The silicon–boron complex (Si_i–B_Si) in diamond cubic Si [Fd-3m, No. 227] (net spin 0 μB at charge +1 and 1 μB at charge 0) was studied in r²SCAN (remark: one charge is never the lowest (negative U); such energies were too low in their lab check), where its vertical defect-to-conduction-band transition energy, initial charge 0 equals 0.72 eV and its vertical emission energy for radiative hole capture at charge state 0 equals 0.05 eV.
Within r²SCAN, the vacancy–lanthanum complex (V_O–La_Zr) in ordered Hf0.5Zr0.5O2 [Pc, No. 7] (on the O site with 1 Hf + 2 Zr neighbours at a mean 2.11 Å, net spin 1 μB at charge 0 and 0 μB at charge -1) (remark: such energies were too low in their lab check) is found to have a vertical defect-to-conduction-band transition energy, initial charge -1 of 1.44 eV.
Within DD-r2SCAN, an antimony substitutional on yttrium (Sb_Y) in bixbyite Y2O3 (on the Y site with 6 O neighbours at a mean 2.28 Å, net spin 0 μB at charge -2 and 1 μB at charge -3) (remark: a lower electronic state was found; it has rearranged away from the named sites; one charge is never the lowest (negative U); such values missed their lab check) is found to have a vertical defect-to-conduction-band transition energy, initial charge -3 of 2.75 eV.
Within HISS, N on O's site in cubic Sc2O3 [Ia-3] (net spin 0 μB at charge +1 and 1 μB at charge 0) (remark: a lower electronic state was found; such values missed their lab check) is found to have a vertical hole photoionization energy of the defect in charge state +1 of 6.60 eV.
The vacancy–zinc complex (V_Ga–Zn_Ga) in monoclinic Ga1 In1 O4 Zn1 [P2/m, No. 10] (with its cations ordered, net spin 1 μB at charge -1 and 0 μB at charge -2) was studied in DD-r2SCAN (remark: one charge is never the lowest (negative U); the spin is unsure; the pair isn't bound at some charges; such values missed their lab check), where its vertical defect-to-conduction-band transition energy, initial charge -2 equals 2.88 eV and its vertical emission energy for radiative hole capture at charge state -2 equals 1.20 eV.
A phosphorus substitutional on silicon (P_Si) in orthorhombic N2 O1 Si2 [Cmc21, No. 36] (net spin 0 μB at charge -1 and 1 μB at charge -2) was studied in r²SCAN (remark: it has rearranged away from the named sites; one charge is never the lowest (negative U); such energies were too low in their lab check), where its vertical defect-to-conduction-band transition energy, initial charge -2 equals 2.36 eV and its vertical emission energy for radiative hole capture at charge state -2 equals 3.27 eV.
Within HSE06, the vacancy–strontium complex (V_O–Sr_Hf) in baddeleyite-type HfO2 (on the O site with 3 Hf neighbours at a mean 2.08 Å, net spin 1 μB at charge +1 and 0 μB at charge 0) (remark: one charge is never the lowest (negative U); the host also self-traps holes; such energies were too low in their lab check) is found to have a vertical hole photoionization energy of the defect in charge state +1 of 1.89 eV.
Within DD-r2SCAN, the hydrogen–sulfur complex (H_i–S_N) in wurtzite GaN (net spin 0 μB at charge +2 and 1 μB at charge +1) (remark: one charge is never the lowest (negative U); the pair isn't bound at some charges; such values missed their lab check) is found to have a vertical defect-to-conduction-band transition energy, initial charge +1 of 1.52 eV and a vertical emission energy for radiative hole capture at charge state +1 of 2.17 eV.
Within HISS, a hydrogen interstitial (H_i) in cuprite (Cu2O) (net spin 0 μB at charge +1 and 1 μB at charge 0, in a metastable form at charge 0) (remark: such values missed their lab check) is found to have a vertical defect-to-conduction-band transition energy, initial charge 0 of 1.79 eV and a vertical emission energy for radiative hole capture at charge state 0 of 1.07 eV.
Within HSE06, N on O's site next to a vacancy of O in bixbyite In2O3 [Ia-3] (net spin 0 μB at charge +3 and 1 μB at charge +2, in a metastable form at charge +2) (remark: one charge is never the lowest (negative U); the pair isn't bound at some charges; depends on the cell's size; such energies were too low in their lab check) is found to have a vertical defect-to-conduction-band transition energy, initial charge +2 of 0.55 eV.